Calculations on CoNi3O4 (Cmmm) with PBE yield an electronic density of states near the Fermi level (within about 0.4 eV) of 0.726 states/eV per atom, a DOS spin polarization near E_F of -45.82 % and a maximum local spin moment of 2.475 μ_B.

With PBEsol, we obtain for Ga3NPAs (P3m1) an electronic density of states near the Fermi level (within about 0.4 eV) of 0.084 states/eV per atom.

Calculations on a substitutional Bi impurity at the Ge site (Bi_Ge) (next to 5 Ge and 5 W) in WGeSi (#38) (1-in-8 replacement) with PBEsol yield an electronic density of states near the Fermi level (within about 0.4 eV) of 0.241 states/eV per atom.

Calculations on Ti4S4TeSe3 (#156) with RPBE yield an electronic density of states near the Fermi level (within about 0.4 eV) of 0.318 states/eV per atom.

With PBE+D3(BJ), we obtain for Hf6S6Te5Se (P31m) an electronic density of states near the Fermi level (within about 0.4 eV) of 0.256 states/eV per atom and an E_mix (ref. HfSSe and HfSTe, both P-3m1) of 2.126 meV atom⁻¹.

With PBE, we obtain for MgAl2 (Cmmm) an electronic density of states near the Fermi level (within about 0.4 eV) of 0.417 states/eV per atom.

Calculations on BaCa5 (#12) with r²SCAN yield an electronic density of states near the Fermi level (within about 0.4 eV) of 1.166 states/eV per atom.

With rSCAN, we obtain for PtTe (R-3m) an electronic density of states near the Fermi level (within about 0.4 eV) of 0.443 states/eV per atom.

With r²SCAN, we obtain for MgPt2In3 (#160) an electronic density of states near the Fermi level (within about 0.4 eV) of 0.358 states/eV per atom.

With r²SCAN, we obtain for a substitutional Bi impurity at the Si site (Bi_Si) (site 1 of 6) in BaLaAuSi3 (#38) (1-in-12 replacement) an electronic density of states near the Fermi level (within about 0.4 eV) of 0.429 states/eV per atom.

Calculations on LuB2C2 (#127) with LDA yield an electronic density of states near the Fermi level (within about 0.4 eV) of 0.148 states/eV per atom.

With r²SCAN, we obtain for S substituting for C (site 2 of 2) in Ta3Nb3C2N (P3) (25% S) an electronic density of states near the Fermi level (within about 0.4 eV) of 0.352 states/eV per atom.